Calculated properties

Compound	Symmetry	Method	Result
Zr₂Cu₂Si₃	Cmcm	DFT (r2SCAN)	nearest neighbours (Si–Si) 2.30 Å; nearest neighbours (Cu–Si) 2.31 Å; nearest neighbours (Zr–Si) 2.73 Å
WFe14Si	Cmmm	DFT (r2SCAN)	nearest neighbours (Fe–Fe) 2.45 Å; nearest neighbours (Fe–Si) 2.49 Å; nearest neighbours (W–Fe) 2.49 Å
Sc2RhPuO8	Cmmm	DFT (r2SCAN)	nearest neighbours (Rh–O) 1.95 Å; nearest neighbours (Pu–O) 2.03 Å; nearest neighbours (Sc–O) 2.06 Å
neptunium sesquicarbide	I-43d	DFT (r2SCAN)	nearest neighbours (C–C) 1.38 Å; nearest neighbours (Np–C) 2.49 Å
Rb₂KAlH₆	Fm-3m	DFT (r2SCAN)	nearest neighbours (Al–H) 1.77 Å; nearest neighbours (K–H) 2.54 Å; nearest neighbours (Rb–H) 3.07 Å
Sn₄Se₃S	P2/c	r2SCAN+rVV10	nearest neighbours (Sn–S) 2.78 Å; nearest neighbours (Sn–Se) 2.88 Å
CaLuAuTe₃	P2₁/m	r2SCAN+rVV10	nearest neighbours (Au–Te) 2.75 Å; nearest neighbours (Lu–Te) 2.99 Å; nearest neighbours (Ca–Te) 3.20 Å
Na₂NpO₄	Pbam	r2SCAN+U	nearest neighbours (Np–O) 1.89 Å; nearest neighbours (Na–O) 2.34 Å
EuSnBr₄	R-3m	r2SCAN+rVV10	nearest neighbours (Eu–Br) 3.00 Å; nearest neighbours (Sn–Br) 3.00 Å
KSbCl₄	C2/c	r2SCAN+rVV10	nearest neighbours (Sb–Cl) 2.40 Å; nearest neighbours (K–Cl) 3.17 Å
Ti₂SnS₄	C2/m	DFT (r2SCAN)	nearest neighbours (Ti–S) 2.43 Å; nearest neighbours (Sn–S) 2.83 Å
CaAtCl	C2/m	r2SCAN+rVV10	nearest neighbours (Ca–Cl) 2.74 Å; nearest neighbours (Ca–At) 3.21 Å
Ti₂TaAl₅	I4/mmm	DFT (r2SCAN)	nearest neighbours (Ti–Al) 2.75 Å; nearest neighbours (Ta–Al) 2.78 Å
barium	Cmcm	DFT (r2SCAN)	nearest neighbours (Ba–Ba) 4.42 Å
Nb6WRh	Pm-3	DFT (r2SCAN)	nearest neighbours (Nb–Nb) 2.59 Å; nearest neighbours (Nb–Rh) 2.90 Å; nearest neighbours (Nb–W) 2.90 Å
Rb2Ce3S6	C2/m	r2SCAN+rVV10	nearest neighbours (Ce–S) 2.80 Å; nearest neighbours (Rb–S) 3.37 Å